First-principles data

Compound  Case  Functional  Remark  Result
5-ML MoS2 with AbA/BcB/AbA/CaC/AbA interlayer registry  sites labeled bottom to top, uppercase for anions and lowercase for cations  r2SCAN+rVV10  -  in-plane lattice constant held at the single-layer value 3.171 angstrom; potential step (top vacuum minus bottom vacuum) 2.0 mV; 2D electric polarization along the upward surface normal 0.018 pC/m
a 5-layer stack of WS2 in AbA CaC AcA CbC BcB stacking  sites lettered from the bottom, anions in capitals  r2SCAN+rVV10  -  in-plane lattice constant held at the single-layer value 3.173 angstrom
5-layer stack of InSe in AbbA BccB CaaC AbbA BccB stacking  sites labeled bottom to top, uppercase for anions and lowercase for cations  DFT (LDA)  not checked against measurements  in-plane lattice constant held at the single-layer value 3.951 angstrom; potential step (top vacuum minus bottom vacuum) -41.3 mV; 2D electric polarization along the upward surface normal -0.366 pC/m
a 5-layer stack of BN in Ab Ca Ab Ba Ac stacking  sites lettered from the bottom, anions in capitals  DFT (LDA)  not checked against measurements  in-plane lattice constant held at the single-layer value 2.489 angstrom; potential step (top vacuum minus bottom vacuum) 150.2 mV; 2D electric polarization along the upward surface normal 1.330 pC/m
a bilayer of α-In2Se3 (fourfold side down) on α-In2Se3 (fourfold side up) sliding from AcBbA BcCaB to AcBbA CaAbC stacking  under a vertical pressure of 0.5 GPa, sites lettered from the bottom, anions in capitals  r2SCAN+rVV10  not checked against measurements; a layer's own planes slip at some shifts, so it may keep its form only by symmetry  in-plane lattice constant held at the single-layer value 4.028 angstrom; change in the electrostatic potential jump, upper minus lower vacuum 2.4 mV; magnitude of ΔP_2D/2 on switching (out-of-plane dipole per unit area) 0.011 pC/m; maximum interlayer shear stress 398 MPa
mirror-symmetric WSe2/MoSe2/WSe2 trilayer in the AbA/BcB/AbA configuration  anion positions in capital letters, lowest plane first, strained to remove the lattice mismatch  DFT (LDA)  not checked against measurements  unit-cell parameter 3.250 angstrom; potential step (top vacuum minus bottom vacuum) 0.0 mV; 2D electric polarization along the upward surface normal 0.000 pC/m